DFT results

OH-terminated amorphous InGaZnO4 (6.9 OH nm⁻²), tetrakis(dimethylamido)hafnium adsorbed on a full inhibitor layer of (dimethylamino)trimethylsilane (bound by SiMe3(NMe2) + H* → SiC3H9* + C2H7N; 3.4 per nm²), in-plane cell area 1.16 nm²
functional: r²SCAN+rVV10
remark: one patch of a glass that a learned potential made; the slab has a lower form
shortest distance from the molecule's Hf to an inhibitor's H: 3.21 Å
height of the precursor's Hf above the undisturbed layer's top heavy atom: 3.7 Å
net Bader charge of the adsorbed molecule: 0.01 e

hydroxylated α-cristobalite SiO2(101) with 4.9 single silanols per nm², reaction O-InMe2* + H2O → O-InMe(OH)* + CH4 (co-reactant's ligand exchange; following O-H* + InMe3 → O-InMe2* + CH4; the grafted In is bonded to one O and one OH of the surface), in-plane supercell area 1.63 nm²
functional: ωB97M-V//r²SCAN+rVV10 with a CCSD(T) cluster correction
remark: not checked against measurements
adsorption energy before reaction (negative if bound): -0.73 eV
reaction energy (from the separated reactants to the separated products): -0.91 eV
reaction energy (from the separated reactants to the adsorbed products, before desorption): -1.08 eV
desorption energy of the gaseous product: 0.18 eV

unpassivated Ru(0001) surface, reaction TiCl2* → TiCl* + Cl* (further dissociation; following TiCl4 → TiCl3* + Cl* and then TiCl3* → TiCl2* + Cl*; the grafted Ti is bonded to four Ru of the surface), in-plane supercell area 1.01 nm²
functional: RPBE//r²SCAN+rVV10
remark: not checked against measurements
reaction energy: 0.78 eV
reaction energy (to the product, at the best site found): 0.41 eV

diamond cubic Si (Fd-3m), Ge on Si's site next to Sb on Si's site, charge +1, atom: Ge with 3 Si at 2.38 Å and 1 Sb at 2.60 Å, part of the defect
functional: HSE06 ΔSCF on r²SCAN geometries
remark: such values missed their lab check; one k-point can split like atoms by about 0.3 eV
core-level Ge 2p binding-energy shift (relative to Ge on Si's site at charge 0): 0.60 eV